Calculated properties

Within r2SCAN+rVV10, the reaction Zr-O + HBr → Zr-Br + H-O of one molecule with one Zr-O bond in amorphous-phase Zr<sub>2</sub>Al<sub>2</sub>O<sub>7</sub> (at one 2.19 Å bond picked as typical, with the attacked Zr bonded to 7 O, and the leaving O to 1 Al and 3 Zr at angles of 101°, 105° and 114° to the bond) (remark: barely checked against measurements; a learned potential made the glass; other bonds change too; probably about 0.2 eV too low, to judge by coupled cluster on molecules; the search is unsure in glasses with a metal; the highest of 2 saddles; the attacked bond doesn't fully break) is found to have a barrier height ΔE‡ relative to the infinitely separated molecule and glass of 4.27 eV and a transition-state energy above the molecule's lowest state beside the bond of 0.25 eV.

The reaction O-H* + SiCl4 → O-SiCl3* + HCl (first ligand exchange) on β-Ga<sub>2</sub>O<sub>3</sub>(010) carrying OH groups at 5.8 per nm² terminal and 5.8 per nm² bridging (1.37 nm² cell) was studied in HSE06-D3(BJ)//r2SCAN+rVV10 (remark: r2SCAN+rVV10 missed its lab check on barriers; a higher saddle may lie on the way), where its relative energy of the TS (separated reactants = 0) equals -0.35 eV and its reverse activation energy from an intermediate equals 1.08 eV.

The reaction Ge-Ge + H2O → Ge-OH + H-Ge of one molecule with one Ge-Ge bond in amorphous-phase GeSe (at one 2.59 Å bond picked for a low transition state and for a low product, with the attacked Ge bonded to 2 Se and 1 Ge, and the leaving Ge to 3 Se and 1 Ge at angles of 107°, 116° and 122° to the bond) was studied in rev-vdW-DF2 on r2SCAN+rVV10 geometries (remark: barely checked against measurements; a learned potential made the glass; probably about 0.2 eV too low, to judge by coupled cluster on molecules; the highest of 2 saddles), where its barrier height ΔE‡ relative to the infinitely separated molecule and glass equals 0.34 eV and its transition-state energy above the molecule's lowest state beside the bond equals 0.30 eV.

The reaction OH* + N2H4 → NHNH2* + H2O (surface group's replacement) on wurtzite ZnO(0001) with a bridging hydroxyl coverage of 5.6 OH/nm² (1.08 nm² cell) was studied in ωB97M-V//r2SCAN+rVV10 (remark: not checked against measurements; the polar slab has an unscreened field; the product isn't quite the equation's), where its saddle-point energy relative to the separated reactants equals -1.08 eV and its E<sub>b</sub>,rev referenced to the adsorbed products equals 0.13 eV.

Within rev-vdW-DF2 on r2SCAN+rVV10 geometries, the reaction Si-N + HBr → Si-Br + H-N of one molecule with one Si-N bond in amorphous Hf2Si2O5N2 (at one 1.78 Å bond picked for a low transition state, with the attacked Si bonded to 2 O and 2 N, and the leaving N to 1 Si and 3 Hf at angles of 98°, 112° and 136° to the bond) (remark: barely checked against measurements; a learned potential made the glass; other bonds change too; probably about 0.2 eV too low, to judge by coupled cluster on molecules; the search is unsure in glasses with a metal; the highest of 2 saddles; a higher saddle may lie on the way) is found to have a barrier height ΔE‡ relative to the infinitely separated molecule and glass of 2.06 eV.

Within r2SCAN on r2SCAN+rVV10 geometries, the reaction Si-O + NH3 → Si-NH2 + H-O of one molecule with one Si-O bond in amorphous-phase ZrSiO<sub>4</sub> (lowest found in a search over such bonds) (remark: barely checked against measurements; a learned potential made the glass; probably about 0.2 eV too low, to judge by coupled cluster on molecules; the search is unsure in glasses with a metal; a higher saddle may lie on the way) is found to have a barrier height ΔE‡ relative to the infinitely separated molecule and glass of 0.35 eV.

The reaction Si-Si + CH3OH → Si-OCH3 + H-Si of one molecule with one Si-Si bond in hydrogenated amorphous silicon carbide (SiC:H) with 42% H (modelled as Si40C44H60) (at one 2.39 Å bond picked for a low transition state, with the attacked Si bonded to 2 C and 2 Si, and the leaving Si to 1 H, 2 C and 1 Si at angles of 98°, 116° and 116° to the bond) was studied in r2SCAN+rVV10 (remark: barely checked against measurements; the glass is a bond-switching model; probably about 0.2 eV too low, to judge by coupled cluster on molecules), where its barrier height ΔE‡ relative to the infinitely separated molecule and glass equals 1.69 eV and its transition-state energy above the molecule's lowest state beside the bond equals 1.53 eV.

The etch step (*NH)(*O)SiF2 + HF(g) + HF(g) → (*NH)SiF3 + *OH + HF(g) (HF breaking the Si-O back bond, with a second HF as the proton's relay; once the site has reacted with 1 HF) on Si<sub>2</sub>N<sub>2</sub>O (amorphous, surface groups per nm²: 1.7 NH<sub>2</sub>, 3.4 OH, 3.4 NH) (at the Si that starts bonded to F at 1.58, F at 1.60, O at 1.62 and N at 1.68 Å, whose 1.62 Å bond breaks, 1.18 nm² cell) was studied in rev-vdW-DF2//r2SCAN+rVV10 (remark: r2SCAN+rVV10 missed its lab check on barriers; a higher saddle may lie on the way; its edge-sharing tetrahedra may be unusually reactive; one patch of a glass that a learned potential made; one site of one small amorphous model; the saddle covers only a later part of the step; the surface is metastable, as it has a lower form), where its relative TS energy (separated reactants = 0) equals 0.13 eV.